Simulation summary

* Si_3≡Si• with added SH near the interface of HfSiO4 on Si(001), in the silicon layer, 0.6 Å away from interface 2 with HfSiO4, bottom (001) face: hybrid DFT (HSE06) (remark: one site in one model; the site was built around H, so may be tight; a lower structure may be missing; its depth differs with its charge; not checked against measurements) binding energy (positive if bound) relative to a free SH radical (charge 0 before and after) 2.90 eV, binding energy (positive if bound) relative to a free SH radical (Fermi level at the VBM of Si) 2.82 eV, binding energy (positive if bound) relative to a free SH radical (Fermi level at mid-gap of Si) 2.90 eV, binding energy (positive if bound) relative to a free SH radical (Fermi level at the CBM of Si) 2.63 eV
* N3≡Ga• + SH near the polar-face SiO2/GaN interface, in the GaN, 0.6 Å away from interface 1 with SiO2, gallium face (0001): HISS (remark: one site in one model; the site was built around H, so may be tight; a lower structure may be missing; the passivant also bonds to other atoms; its depth differs with its charge; not checked against measurements) binding energy (positive if bound) relative to a free SH radical (Fermi level at the VBM of GaN) 1.43 eV
* As dangling bond (backed by two Ga) with added SH near the interface of Al2O3 on As-terminated GaAs(001), top interface Al2O3/GaAs(001) with As termination, no. 1, 0.7 Å on the GaAs side: hybrid DFT (HSE06) (remark: one site in one model; the site was built around H, so may be tight; a lower structure may be missing; not checked against measurements) binding energy (positive if bound) relative to a free SH radical (charge +1 before and after) 0.79 eV